| crystal | symmetry | functional | hole mass (harmonic mean over directions) [m_e] |
|---|---|---|---|
| Ba3CaZn2N2Sb2 | Pm | optB88-vdW | 0.209 |